DFT results

a single O vacancy near where Al2O3 meets the As-terminated (001) face of In0.5Ga0.5As (depth 1.8 Å into a-Al2O3 above interface 1, the upper In0.5Ga0.5As(001) face with As termination) was studied in HSE06 (remark: one site in one model; one charge is only metastable; the glass itself may hold the carrier; this method missed its lab check), where its transition level above valence band of In0.5Ga0.5As (0/-1) equals 1.23 eV, its transition level above valence band of In0.5Ga0.5As (0/-2) equals 1.06 eV and its transition level above valence band of In0.5Ga0.5As (-1/-2) equals 0.90 eV.
Within DD-PBE0 on HSE06 geometries, a C–Hf defect pair (C(O)–Hf(Zr)) in monoclinic zirconia (space group No. 14) (charge +1, spin 1/2, on the O site with 3 Zr at a mean 2.09 Å, about C1 symmetry, nucleus: Zr with 7 O at 2.07 to 2.25 Å, 3.06 Å from the atom with the most spin) (remark: the isotropic part is numerically unsure by about 3 MHz; the isotropic part lacks core polarization) is found to have an isotropic ⁹¹Zr hyperfine coupling a of -5.51 MHz.